DFT results

am-InGaZnO4, Ga atom (neighbours O at 1.81, 1.84 and 1.87 Å; nearest metal Ga at 2.87 Å; 1.84 Å from the defect) with the most spin in its sphere at an O vacancy (charge +1; the missing O was bonded to 1 In, 2 Ga and 1 Zn; nearest metals Ga at 1.8 Å, Zn at 2.1 Å, In at 2.3 Å, Ga at 2.3 Å and Ga at 3.4 Å) by HSE06 on r2SCAN geometries (remark: a learned potential made the glass; it may ionize in a larger cell; this form is never the stable one in HSE06) → net s spin on the atom (in its PAW sphere) 0.086 electrons, net p spin on the atom (in its PAW sphere) 0.084 electrons, net d spin on the atom (in its PAW sphere) 0.010 electrons